Computed values

trigonal Fe2Co3Ge [#164]; PBEsol+DMFT; long-time d-shell moment in the paramagnet (maximum over sites) 2.514 Bohr magnetons; largest instantaneous d-electron local moment 2.733 Bohr magnetons
orthorhombic CoNi4Fe3 [#35]; PBEsol+DMFT; long-time d-shell moment in the paramagnet (maximum over sites) 2.057 Bohr magnetons; largest instantaneous d-electron local moment 2.488 Bohr magnetons
orthorhombic CoPdFe [#44]; PBEsol+DMFT; long-time d-shell moment in the paramagnet (maximum over sites) 2.438 Bohr magnetons; largest instantaneous d-electron local moment 2.711 Bohr magnetons
hexagonal CoNi2InSb [#187], [1-100] axis strained uniaxially by +1.5%; PBEsol+DMFT; long-time d-shell moment in the paramagnet (maximum over sites) 0.236 Bohr magnetons; largest instantaneous d-electron local moment 1.352 Bohr magnetons; m*/m_band 1.482
hexagonal vanadium monoselenide [#194]; PBEsol+DMFT (remark: not the ground state); long-time d-shell moment in the paramagnet (maximum over sites) 2.947 Bohr magnetons; largest instantaneous d-electron local moment 3.098 Bohr magnetons
MoPt4 [I4/mmm]; PBEsol+DMFT; long-time d-shell moment in the paramagnet (maximum over sites) 0.135 Bohr magnetons; largest instantaneous d-electron local moment 1.774 Bohr magnetons; m*/m_band 1.037
orthorhombic Ge3Nb3N4O6 [#38]; PBEsol+DMFT; long-time d-shell moment in the paramagnet (maximum over sites) 0.123 Bohr magnetons; largest instantaneous d-electron local moment 1.526 Bohr magnetons; m*/m_band 1.103
tetragonal Zr2Ti2BiSb [#107]; PBEsol+DMFT; long-time d-shell moment in the paramagnet (maximum over sites) 0.287 Bohr magnetons; largest instantaneous d-electron local moment 1.678 Bohr magnetons; m*/m_band 1.254